Computed values

low cristobalite (silica), +1% biaxial strain in the (001) plane | Tersoff (force field) | elastic strain energy: 0.942 meV atom⁻¹ | mean in-plane normal stress in the tension-positive convention: 0.991 GPa
Cs2ZnCl5 (space group P4/mmm) | optB88-vdW | density of states within about 0.4 eV of the Fermi energy: 1.125 states/eV per atom | highest Gamma-point phonon wavenumber of the calculated cell: 225.1 cm^-1
NaN3 (space group R-3m), started as R3m | optPBE-vdW | total-energy difference E − E_R-3m: 0.01 meV atom⁻¹
FeGa2S4 (space group P-3m1) | r2SCAN+rVV10 | formation energy: -0.7 eV per atom